{"compound": "orthorhombic IrPb2O6", "space_group": "Pbcn", "system": "neutral missing O atom", "method": "r2SCAN meta-GGA", "vacancy-induced Δμ_tot [μ_B]": 0.53}
{"compound": "LaNiAg", "space_group": "Pnma", "system": "neutral La vacancy", "method": "r2SCAN meta-GGA", "vacancy-induced Δμ_tot [μ_B]": 0.00}
{"compound": "AuZnGa", "space_group": "F-43m", "system": "neutral Ga vacancy", "method": "r2SCAN meta-GGA", "vacancy-induced Δμ_tot [μ_B]": 0.00}
{"compound": "monoclinic GaCdCuS3", "space_group": "Cm", "system": "neutral missing S atom", "method": "r2SCAN meta-GGA", "vacancy-induced Δμ_tot [μ_B]": 0.00}
{"compound": "cubic ZnNi3", "space_group": "Pm-3m", "system": "neutral missing Zn atom", "method": "r2SCAN meta-GGA", "vacancy-induced Δμ_tot [μ_B]": 0.87}
{"compound": "rhombohedral GaSiSe", "space_group": "R-3m", "system": "neutral missing Se atom", "method": "r²SCAN+D4", "vacancy-induced Δμ_tot [μ_B]": 0.00}
{"compound": "monoclinic CoCa2TeO6", "space_group": "P21/c", "system": "neutral missing O atom", "method": "r²SCAN+U", "vacancy-induced Δμ_tot [μ_B]": 0.00}
{"compound": "monoclinic HfNa2Se3", "space_group": "C2/m", "system": "neutral missing Se atom", "method": "r²SCAN+rVV10", "vacancy-induced Δμ_tot [μ_B]": 0.00}
{"compound": "tetragonal GaInAg2Te4", "space_group": "I-4", "system": "neutral missing Ag atom", "method": "r²SCAN+rVV10", "vacancy-induced Δμ_tot [μ_B]": 0.00}
{"compound": "chalcopyrite copper gallium disulfide", "system": "neutral missing Cu atom", "method": "r2SCAN meta-GGA", "vacancy-induced Δμ_tot [μ_B]": 0.00}
{"compound": "monoclinic Ti4HfN6", "space_group": "C2/m", "system": "neutral missing N atom", "method": "r2SCAN meta-GGA", "vacancy-induced Δμ_tot [μ_B]": 0.00}
{"compound": "KAg2Te2", "space_group": "P21/m", "system": "neutral Ag vacancy", "method": "r²SCAN+rVV10", "vacancy-induced Δμ_tot [μ_B]": 0.00}
{"compound": "orthorhombic dysprosium(III) selenide", "space_group": "Fddd", "system": "neutral missing Se atom", "method": "r2SCAN meta-GGA", "remark": "4f moments left out", "vacancy-induced Δμ_tot [μ_B]": 1.02}
{"compound": "SrAgSn", "space_group": "Pnma", "system": "neutral Sr vacancy", "method": "r2SCAN meta-GGA", "vacancy-induced Δμ_tot [μ_B]": 0.00}
{"compound": "Ba3Ta2O7", "space_group": "I4/mmm", "system": "neutral O vacancy", "method": "r2SCAN meta-GGA", "vacancy-induced Δμ_tot [μ_B]": 0.00}
{"compound": "RbFeBP2O8(OH)", "space_group": "P21/c", "system": "neutral O vacancy", "method": "r²SCAN+U", "vacancy-induced Δμ_tot [μ_B]": 0.00}
{"compound": "monoclinic Ag3Sb4Te8", "space_group": "C2/m", "system": "neutral missing Te atom", "method": "r²SCAN+rVV10", "vacancy-induced Δμ_tot [μ_B]": 0.00}
{"compound": "orthorhombic Pd5Sc2Ge3", "space_group": "Cmc21", "system": "neutral missing Sc atom", "method": "r2SCAN meta-GGA", "vacancy-induced Δμ_tot [μ_B]": 0.00}
{"compound": "FeSi", "space_group": "Pm-3m", "system": "neutral Fe vacancy", "method": "r2SCAN meta-GGA", "vacancy-induced Δμ_tot [μ_B]": 0.00}
{"compound": "KHo2CuSe4", "space_group": "Cmcm", "system": "neutral Cu vacancy", "method": "r2SCAN meta-GGA", "remark": "4f moments left out", "vacancy-induced Δμ_tot [μ_B]": 0.00}
{"compound": "orthorhombic InLa2Te", "space_group": "Cmcm", "system": "neutral missing In atom", "method": "r2SCAN meta-GGA", "vacancy-induced Δμ_tot [μ_B]": 0.00}
{"compound": "In6Se3S2", "space_group": "R-3m", "system": "neutral Se vacancy", "method": "r²SCAN+rVV10", "vacancy-induced Δμ_tot [μ_B]": 0.00}
{"compound": "rhombohedral ScAsO3", "space_group": "R3m", "system": "neutral missing O atom", "method": "r2SCAN meta-GGA", "vacancy-induced Δμ_tot [μ_B]": 0.00}
{"compound": "orthorhombic VCu2KSe4", "space_group": "Ama2", "system": "neutral missing Cu atom", "method": "r2SCAN meta-GGA", "vacancy-induced Δμ_tot [μ_B]": 0.00}